Computed values

DFT-r2SCAN predicts that the (001) VTi4CN4 surface (space group Immm) (22.3 Å film) (remark: doubtful: it includes the strain energy of another functional's geometry) has a surface energy σ of 3.0 J m⁻².

DFT-PBEsol predicts that the (11-20) CuCdSe2 surface (space group R3m) (4.0 Å film) has a surface energy σ of 0.3 J m⁻².

DFT-r2SCAN predicts that the (010) GaIn3As2Sb2 surface (space group Cm) (6.6 Å film) has a surface energy σ of 0.5 J m⁻².

PET-OMat-S (machine-learned potential) predicts that the (010) C54 TiSi2 surface (space group Fddd) (10.2 Å film) has a surface energy σ of 1.9 J m⁻².

DFT-r2SCAN predicts that the (110) B3 BeS surface (15.5 Å film) has a surface energy σ of 0.7 J m⁻².

PW91 predicts that the (100) surface of HfTiO4 (space group C2/m) (5.0 Å film) (remark: doubtful: it includes the strain energy of another functional's geometry) has a surface energy σ of 1.1 J m⁻².

DFT-r2SCAN gives the (010) PdTiSi2 surface (space group Pmn21) (11.4 Å film) (remark: doubtful: it includes the strain energy of another functional's geometry) a surface energy σ of 0.8 J m⁻².

DFT-PBEsol gives the (001) rutile WO2 surface (space group P42/mnm) (8.0 Å film) a surface energy σ of 1.9 J m⁻².

PET-OMat-S (machine-learned potential) predicts that the (10-10) Sn2ZnNi surface (space group P-3m1) (14.4 Å film) has a surface energy σ of 0.7 J m⁻².

EAM (force field) gives the (110) AlCuCoTi surface (space group Pmm2) (6.5 Å film) a surface energy σ of 1.4 J m⁻².

optB88-vdW gives the (001) surface of FeRu (space group Fd-3m) (7.3 Å film) (remark: not the ground state) a surface energy σ of 2.9 J m⁻².

DFT-PBEsol predicts that the (110) surface of MgO (space group Fm-3m) (13.5 Å film) (remark: doubtful: it includes the strain energy of another functional's geometry) has a surface energy σ of 2.3 J m⁻². When MgO (Fm-3m) is measured, the mean surface energy is 1.04 J/m² (powder, heat of solution).

DFT-PBE predicts that the (11-20) Al2SrSi2 surface (space group P-3m1) (6.3 Å film) (remark: doubtful: it includes the strain energy of another functional's geometry) has a surface energy σ of 0.9 J m⁻².

PW91 gives the (001) rock salt InTe surface (12.6 Å film) (remark: doubtful: it includes the strain energy of another functional's geometry) a surface energy σ of 0.2 J m⁻².

DFT-PBE predicts that the (110) surface of BeZnO2 (space group I-42d) (9.1 Å film) has a surface energy σ of 1.0 J m⁻².

PET-OMat-S (machine-learned potential) gives the (11-20) Al5AsSb4 surface (space group R3m) (4.3 Å film) a surface energy σ of 0.5 J m⁻².

DFT-PBEsol gives the (100) surface of Ga4AlAs4Sb (space group Imm2) (8.3 Å film) (remark: doubtful: it includes the strain energy of another functional's geometry) a surface energy σ of 0.7 J m⁻².

DFT-PBEsol gives the (0001) surface of α-Ga2O3 (space group R-3c) (6.7 Å film) a surface energy σ of 1.0 J m⁻².

EAM (force field) gives the (001) CuNi2Co2 surface (space group Immm) (18.6 Å film) a surface energy σ of 2.3 J m⁻².

DFT-PBE predicts that the (010) surface of chalcostibite CuSbS2 (space group Pnma) (7.7 Å film) has a surface energy σ of 0.2 J m⁻².

DFT-r2SCAN predicts that the (101) Mn2LaSi2 surface (space group I4/mmm) (11.1 Å film) (remark: doubtful: it includes the strain energy of another functional's geometry) has a surface energy σ of 1.5 J m⁻².

PET-MAD-S 1.6 (machine-learned potential) gives the (11-20) PtK2C2 surface (space group P-3m1) (7.8 Å film) a surface energy σ of 0.5 J m⁻².

DFT-r2SCAN gives the (0001) alpha-quartz SiO2 surface (10.9 Å film) (remark: doubtful: it includes the strain energy of another functional's geometry) a surface energy σ of 2.5 J m⁻². In experiments on SiO2 (quartz, P3121), the mean surface energy is 0.78 J/m² (powder).

BLYP predicts that the (010) surface of β-TaNO (space group P21/c) (5.0 Å film) (remark: doubtful: it includes the strain energy of another functional's geometry) has a surface energy σ of 2.8 J m⁻².

DFT-PBEsol gives the (100) surface of Pt2GeSi (space group Pmn21) (3.6 Å film) a surface energy σ of 1.1 J m⁻².

MACE-MPA-0 (machine-learned potential) predicts that the (010) orthorhombic CoTe2 surface (space group Pnnm) (12.6 Å film) has a surface energy σ of 0.3 J m⁻².

MACE-MPA-0 (machine-learned potential) predicts that the (110) InAgS2 surface (space group Pna21) (10.6 Å film) has a surface energy σ of 0.4 J m⁻².

DFT-r2SCAN gives the (110) rutile ZnF2 surface (space group P42/mnm) (10.2 Å film) a surface energy σ of 0.6 J m⁻².

DFT-PBEsol predicts that the (100) Cr2AsSb surface (space group Pmn21) (5.5 Å film) has a surface energy σ of 1.4 J m⁻².

WC gives the (11-20) PbBaSSe surface (space group R3m) (9.0 Å film) (remark: doubtful: it includes the strain energy of another functional's geometry) a surface energy σ of 0.5 J m⁻².

PET-OMAD-S (machine-learned potential) gives the (0001) 2H-Ag surface (7.1 Å film) a surface energy σ of 1.0 J m⁻². In the lab, Ag (Fm-3m) shows a mean surface energy of 1.14 J/m² (crystal-vapour).

DFT-PBE gives the (11-20) GaIn2As3 surface (space group P3m1) (8.6 Å film) a surface energy σ of 0.4 J m⁻².